DFT results

LAK with a full core hole on r2SCAN geometries predicts that an O atom (neighbours Ga at 1.92 Å (which has 4 O), In at 2.19 Å (5 O), In at 2.23 Å (5 O), Zn at 2.23 Å (4 O); 3.85 Å from the defect) at an O vacancy (charge 0; the missing O was bonded to 2 Ga and 1 Zn; nearest metals Ga at 2.1 Å, Ga at 2.4 Å, Zn at 2.6 Å, In at 3.6 Å and In at 3.6 Å) in low-density amorphous InGaZnO4 (4.75 g/cm³) (remark: such values missed their lab check; a learned potential made the glass) has a shift of the onset of the O K-edge absorption (relative to the same atom without the defect) of 0.06 eV and a shift of the centroid of the O K-edge absorption (relative to the same atom without the defect) of -0.02 eV.
LAK with a full core hole on r2SCAN geometries predicts that an O atom (of a hydroxyl; neighbours Ga at 1.86 Å (which has 5 O), Ga at 1.95 Å (5 O); H at 0.970 Å; 0.97 Å from the defect) at interstitial H (charge +1; as a hydroxyl; nearest metals Ga at 2.3 Å, Ga at 2.3 Å, Ga at 2.8 Å, Ga at 2.8 Å and Ga at 3.2 Å) in amorphous Ga2O3 (remark: such values missed their lab check; a learned potential made the glass) has a shift of the onset of the O K-edge absorption (relative to the same atom without the defect) of 2.65 eV and a shift of the centroid of the O K-edge absorption (relative to the same atom without the defect) of 0.99 eV.
r2SCAN with a full core hole predicts that an O atom (of a hydroxyl; neighbours Ga at 1.83 Å (which has 4 O), In at 2.16 Å (6 O); H at 1.004 Å; 1.0 Å from the defect) at interstitial H (charge +1; as a hydroxyl; nearest metals Ga at 2.3 Å, Ga at 2.5 Å, Ga at 2.6 Å, In at 2.7 Å and In at 3.5 Å) in non-crystalline In–Ga–Zn oxide with [In]:[Ga]:[Zn] = 2:2:1 (remark: such values missed their lab check; a learned potential made the glass; includes a lasting rearrangement of the glass) has a shift of the onset of the O K-edge absorption (relative to the same atom without the defect) of 1.25 eV and a shift of the centroid of the O K-edge absorption (relative to the same atom without the defect) of 1.27 eV.
r2SCAN with half a core hole predicts that an O atom (neighbours Ga at 1.88 Å (which has 4 O), Ga at 1.90 Å (4 O), Ga at 1.99 Å (5 O); 3.3 Å from the defect) at an O vacancy (charge +2; the missing O was bonded to 1 In, 1 Ga and 1 Zn; nearest metals Zn at 2.4 Å, In at 2.5 Å, Ga at 2.8 Å, Zn at 3.1 Å and Zn at 3.3 Å) in amorphous In-Ga-Zn oxide (In:Ga:Zn = 1:3:2) (remark: such values missed their lab check; a learned potential made the glass) has a shift of the onset of the O K-edge absorption (relative to the same atom without the defect) of 0.74 eV and a shift of the centroid of the O K-edge absorption (relative to the same atom without the defect) of 0.47 eV.
LAK with a full core hole on r2SCAN geometries gives an O atom (neighbours Zn at 1.95 Å (which has 4 O), Zn at 2.07 Å (4 O), Zn at 2.08 Å (4 O), In at 2.11 Å (5 O); 2.44 Å from the defect) at an O vacancy (charge 0; the missing O was bonded to 3 In and 1 Zn; nearest metals In at 2.0 Å, In at 2.0 Å, In at 2.7 Å, Zn at 2.7 Å and Zn at 2.9 Å) in amorphous ternary oxide containing indium and zinc in a mole ratio of 1 to 3 (remark: such values missed their lab check; a learned potential made the glass; it may ionize in a larger cell) a shift of the onset of the O K-edge absorption (relative to the same atom without the defect) of -0.12 eV and a shift of the centroid of the O K-edge absorption (relative to the same atom without the defect) of -0.34 eV.
r2SCAN with a full core hole predicts that an O atom (neighbours Zn at 1.92 Å (which has 4 O), Zn at 1.94 Å (4 O), In at 2.01 Å (4 O); 3.12 Å from the defect) at an O vacancy (charge +2; the missing O was bonded to 3 In; nearest metals In at 2.5 Å, In at 2.5 Å, In at 2.5 Å, In at 3.3 Å and Zn at 3.4 Å) in non-crystalline In–Ga–Zn oxide with [In]:[Ga]:[Zn] = 2:1:2 (remark: such values missed their lab check; a learned potential made the glass; includes a lasting rearrangement of the glass) has a shift of the onset of the O K-edge absorption (relative to the same atom without the defect) of -1.22 eV and a shift of the centroid of the O K-edge absorption (relative to the same atom without the defect) of -0.03 eV.
LAK with a full core hole on r2SCAN geometries gives an O atom (neighbours Ga at 1.87 Å (which has 5 O), In at 2.10 Å (6 O), In at 2.10 Å (5 O); 2.39 Å from the defect) at an O vacancy (charge +2; the missing O was bonded to 3 In and 1 Zn; nearest metals In at 2.4 Å, In at 2.4 Å, In at 2.5 Å, Zn at 2.5 Å and Zn at 3.2 Å) in non-crystalline In–Ga–Zn oxide with [In]:[Ga]:[Zn] = 4:1:1 (remark: such values missed their lab check; a learned potential made the glass) a shift of the onset of the O K-edge absorption (relative to the same atom without the defect) of -0.28 eV and a shift of the centroid of the O K-edge absorption (relative to the same atom without the defect) of 0.22 eV.
r2SCAN with half a core hole predicts that an O atom (neighbours Ga at 1.84 Å (which has 4 O), In at 2.08 Å (5 O), In at 2.13 Å (5 O); 2.16 Å from the defect) at an O vacancy (charge +2; the missing O was bonded to 4 In; nearest metals In at 2.3 Å, In at 2.3 Å, In at 2.5 Å, In at 3.0 Å and In at 3.2 Å) in amorphous In-Ga oxide (In:Ga = 3:1) (remark: such values missed their lab check; a learned potential made the glass; includes a lasting rearrangement of the glass) has a shift of the onset of the O K-edge absorption (relative to the same atom without the defect) of -0.32 eV and a shift of the centroid of the O K-edge absorption (relative to the same atom without the defect) of -0.43 eV.
r2SCAN with half a core hole predicts that an O atom (neighbours Zn at 1.91 Å (which has 3 O), Zn at 1.96 Å (4 O), Zn at 1.98 Å (4 O), Zn at 2.02 Å (4 O); 2.9 Å from the defect) at an O vacancy (charge +2; the missing O was bonded to 1 In, 1 Ga and 1 Zn; nearest metals In at 2.2 Å, Zn at 2.3 Å, Ga at 2.8 Å, Zn at 3.1 Å and Zn at 3.4 Å) in non-crystalline In–Ga–Zn oxide with [In]:[Ga]:[Zn] = 1:1:4 (remark: such values missed their lab check; a learned potential made the glass) has a shift of the onset of the O K-edge absorption (relative to the same atom without the defect) of -0.08 eV and a shift of the centroid of the O K-edge absorption (relative to the same atom without the defect) of -0.11 eV.
r2SCAN with half a core hole gives an O atom (neighbours Zn at 1.98 Å (which has 5 O), In at 2.02 Å (5 O), In at 2.15 Å (6 O); 3.02 Å from the defect) at an O vacancy (charge 0; the missing O was bonded to 2 In and 1 Ga; nearest metals Ga at 1.6 Å, In at 1.9 Å, In at 2.6 Å, Zn at 2.7 Å and Zn at 2.9 Å) in non-crystalline In–Ga–Zn oxide with [In]:[Ga]:[Zn] = 2:1:1 (remark: such values missed their lab check; a learned potential made the glass) a shift of the onset of the O K-edge absorption (relative to the same atom without the defect) of -0.53 eV and a shift of the centroid of the O K-edge absorption (relative to the same atom without the defect) of -0.14 eV.
r2SCAN with half a core hole predicts that an O atom (neighbours Zn at 1.94 Å (which has 4 O), In at 2.09 Å (5 O), In at 2.24 Å (6 O), Zn at 2.27 Å (4 O); 1.68 Å from the defect) at an O vacancy (charge +2; the missing O was bonded to 1 In and 3 Zn; nearest metals Zn at 1.9 Å, In at 2.1 Å, Zn at 2.2 Å, Zn at 3.1 Å and Zn at 3.2 Å) in amorphous ternary oxide containing indium and zinc in a mole ratio of 1 to 1 (remark: such values missed their lab check; a learned potential made the glass) has a shift of the onset of the O K-edge absorption (relative to the same atom without the defect) of -0.63 eV and a shift of the centroid of the O K-edge absorption (relative to the same atom without the defect) of -0.02 eV.
LAK with a full core hole on r2SCAN geometries gives an O atom (of a hydroxyl; neighbours In at 2.17 Å (which has 5 O), Zn at 2.26 Å (6 O), In at 2.27 Å (5 O); H at 0.971 Å; 0.97 Å from the defect) at interstitial H (charge +1; as a hydroxyl; nearest metals In at 2.5 Å, In at 2.6 Å, Zn at 2.7 Å, In at 2.8 Å and Zn at 2.8 Å) in amorphous In-Ga-Zn oxide (In:Ga:Zn = 1:1:2) (remark: such values missed their lab check; a learned potential made the glass) a shift of the onset of the O K-edge absorption (relative to the same atom without the defect) of 1.89 eV and a shift of the centroid of the O K-edge absorption (relative to the same atom without the defect) of 0.93 eV.